## In₂Mg₃Sc₄ (space group P3̄m1, no. 164)
r2SCAN meta-GGA results
shear elastic modulus: 40.1 GPa
Young's modulus E: 98.3 GPa
Poisson's coefficient ν: 0.23
crystal density: 3.88 g/cm3
incompressibility K: 59.6 GPa
universal elastic anisotropy index: 0.81